Simulation summary

- pristine Ir(111), surface Ir atom (bonded to 9 Ir, and to O of the adsorbate; 0.1 Å above the adsorbate-free surface's top heavy atom; one of 3 alike) beside the adsorbed product of the step OH* → O* + H* (earlier: OH is adsorbed alone), coverage 0.98 per nm²: RPBE ΔSCF on r²SCAN+rVV10 geometries (remark: the product may have lower forms) binding energy of the Ir 4f7/2 photoemission line (zero at the Fermi level, calibrated using one measured line) 60.59 eV, Ir 4f7/2 binding energy shift relative to the substrate peak -0.22 eV